Computed values

Within transition-state theory on optB88-vdW//r²SCAN+rVV10, the reaction O-[C3H9Si]* + Hf(OtBu)4 → O-Hf(OtBu)3* + [C3H9Si]OtBu (Hf(OtBu)4 = tetrakis(tert-butoxo)hafnium) at a full inhibitor layer of (dimethylamino)trimethylsilane (bound by SiMe3(NMe2) + H* → SiC3H9* + C2H7N; 2.5 per nm²), less one molecule per cell, on amorphous HfO2 surface with an OH density of 6.7 nm⁻² (1.19 nm² cell, gas at 10 Pa) (remark: not checked against measurements; an unconfirmed saddle; crowded by its periodic images; one patch of a glass that a learned potential made; with estimated vibrations) is found to have a log k (base 10, k in s⁻¹) for the surface reaction from the adsorbed state at 250 °C of -10.0. The reaction Mo(CO)6 → Mo(CO)5* + CO at a full inhibitor layer of hexafluoroacetylacetone (enol) (bound by Hhfac + NH2* → C5HO2F6* + NH3; 1.7 per nm²) on amorphous Si3N4 with 4.3 NH2 and 4.3 NH per nm² (1.16 nm² cell, gas at 10 Pa) was studied in transition-state theory on ωB97M-V//r²SCAN+rVV10 (remark: not checked against measurements; its edge-sharing tetrahedra may be unusually reactive; one patch of a glass that a learned potential made; the slab has a lower form; with estimated vibrations), where its log k (base 10, k in s⁻¹) for the surface reaction from the adsorbed state at 250 °C equals -7.1. The reaction [C5H9O2]* + HfCp(NMe2)3 → NMe2* + [C5H9O2]Hf(C5H5)(NMe2)2 (HfCp(NMe2)3 = (cyclopentadienyl)tris(dimethylamido)hafnium) at a full inhibitor layer of pivalic acid (bound by tBuCOOH + OH* → C5H9O2* + H2O; 2.8 per nm²) on amorphous SiO2 surface with an OH density of 4.1 nm⁻² (1.45 nm² cell, gas at 10 Pa) was studied in transition-state theory on ωB97M-V//r²SCAN+rVV10 (remark: not checked against measurements; a spectator ligand has slipped on or left its metal; one patch of a glass that a learned potential made; the slab has a lower form; with estimated vibrations), where its log k (base 10, k in s⁻¹) for the surface reaction from the adsorbed state at 250 °C equals -14.3. Within transition-state theory on rev-vdW-DF2//r²SCAN+rVV10, the reaction MoCl5 → MoCl5* (between the inhibitors) at a full inhibitor layer of methanethiol (bound by MeSH → CH3S* + ½ H2; 6.2 per nm²), less one molecule per cell, on clean (100)-oriented TiN surface (1.78 nm² cell, gas at 10 Pa) (remark: not checked against measurements; from a constrained structure, not a true saddle; its electronic state is in doubt; the adsorbed precursor is ionized, so this holds only at about one per cell; the top may be a constrained point on the way into the layer; with estimated vibrations) is found to have a log k (base 10, k in s⁻¹) for the surface reaction from the adsorbed state at 400 °C of 10.6. The reaction RuCp2 → Ru(C5H5)* + C5H5* (RuCp2 = bis(cyclopentadienyl)ruthenium) on amorphous Al2O3 surface with an OH density of 7.2 nm⁻² (1.11 nm² cell, gas at 10 Pa) was studied in transition-state theory on optB88-vdW//r²SCAN+rVV10 (remark: r2SCAN+rVV10 missed its lab check on sticking probabilities; a higher saddle may lie on the way; one patch of a glass that a learned potential made; the saddle covers only part of the step; the saddle may be that of another motion; the slab has a lower form; with estimated vibrations), where its log k (base 10, k in s⁻¹) for the surface reaction from the adsorbed state at 250 °C equals -19.2. The reaction Hf(NMe2)4 → Hf(NMe2)3* + NMe2* (Hf(NMe2)4 = tetrakis(dimethylamido)hafnium) at a full inhibitor layer of butanoic acid (bound by nPrCOOH → C4H7O2* + ½ H2; 6.3 per nm²) on clean (0001) surface of ruthenium (1.57 nm² cell, gas at 10 Pa) was studied in transition-state theory on rev-vdW-DF2//r²SCAN+rVV10 (remark: not checked against measurements; a structure isn't fully relaxed; a surface atom is drawn up, over an unknown barrier; from a constrained structure, not a true saddle; the inhibitors move aside, over an unknown barrier; with estimated vibrations), where its log k (base 10, k in s⁻¹) for the surface reaction from the adsorbed state at 250 °C equals -60.3. Within transition-state theory on optB88-vdW//r²SCAN+rVV10, the reaction [C6H5N]H* + HfCp2Cl2 → [C6H5N]Hf(C5H5)2Cl* + HCl (HfCp2Cl2 = dichlorobis(cyclopentadienyl)hafnium) at a full inhibitor layer of aniline (bound by aniline → C6H6N* + ½ H2; 2.0 per nm²) on clean (110) surface of tungsten (1.48 nm² cell, gas at 10 Pa) (remark: not checked against measurements; from a constrained structure, not a true saddle; with estimated vibrations) is found to have a log k (base 10, k in s⁻¹) for the surface reaction from the adsorbed state at 250 °C of 3.0.